{"compound": "Ce2Ni21B6", "space_group": "Fm-3m", "method": "r²SCAN", "theoretical band-gap energy [eV]": 0.00}
{"compound": "Na3Sc3Zr2Se10", "space_group": "Cm", "method": "HSE", "theoretical band-gap energy [eV]": 1.15}
{"compound": "cryolite-type Na3YCl6", "method": "r²SCAN+rVV10", "calculated density [g/cc]": 2.53, "formation energy ΔEcp relative to the most competing phases [meV/atom]": 5, "crystal binding energy relative to isolated atoms [eV per atom]": 3.93}
{"compound": "ThMnNi4", "space_group": "F-43m", "system": "double counting: fixed, kelvin: 600", "method": "PBEsol+DMFT at 600 K with a fixed double counting", "magnetic-ion contribution to the states at the poorer edge of the DMFT gap (0 if there is no gap or a wide band sets it) [%]": 0.0}
{"compound": "CdAl2Te4", "space_group": "I-42m", "method": "HSEsol", "ΔEf [eV per atom]": -0.56}
{"compound": "CsTlTiO3", "space_group": "Cmcm", "method": "HSEsol", "theoretical band-gap energy [eV]": 3.98}
{"compound": "ScWO4", "space_group": "P-1", "method": "r²SCAN", "calculated density [g/cc]": 7.06, "formation energy ΔEcp relative to the most competing phases [meV/atom]": 24, "crystal binding energy relative to isolated atoms [eV per atom]": 6.79}
{"compound": "Cs2NbVBr6", "space_group": "P-3m1", "method": "r²SCAN+U", "largest atomic magnetic moment [μ_B]": 2.50, "Js [T]": 0.00}
{"compound": "Rb2AuSn", "space_group": "Cmcm", "method": "r²SCAN", "calculated density [g/cc]": 5.06, "formation energy ΔEcp relative to the most competing phases [meV/atom]": 62, "crystal binding energy relative to isolated atoms [eV per atom]": 2.34, "N(EF) [per eV per atom]": 0.62}
{"compound": "KAlS2", "space_group": "Cmc21", "method": "HSEsol", "V/N [Å³ per atom]": 24.6}
{"compound": "CoTaO4", "space_group": "I41md", "method": "GGA-PBE", "calculated density [g/cc]": 8.01, "crystal binding energy relative to isolated atoms [eV per atom]": 6.28}
{"compound": "Al2Hf5S12", "space_group": "P-3m1", "method": "r²SCAN+rVV10", "ΔEf [eV per atom]": -1.64}
{"compound": "K2SrP6", "space_group": "P-6m2", "method": "LAK", "calculated density [g/cc]": 2.40}
{"compound": "PmRu2P2", "space_group": "I4/mmm", "method": "r²SCAN", "shear modulus [GPa]": 95.7, "elastic modulus (E) [GPa]": 234}
{"compound": "TaRhSn", "space_group": "F-43m", "system": "temperature: 900, doping: 20", "method": "scattering in proportion to the density of states in r²SCAN with spin-orbit coupling", "n-type Seebeck coefficient S (n = 10²⁰ cm⁻³, T = 900 K, scattering rate ∝ DOS) [μV K⁻¹]": -156, "S (p = 10²⁰ cm⁻³, T = 900 K, τ⁻¹ ∝ DOS) [μV K⁻¹]": 354}
{"compound": "SrP2O3N2", "space_group": "Pmn21", "method": "GGA-PBE", "calculated density [g/cc]": 3.32, "formation energy ΔEcp relative to the most competing phases [meV/atom]": 20, "crystal binding energy relative to isolated atoms [eV per atom]": 5.37}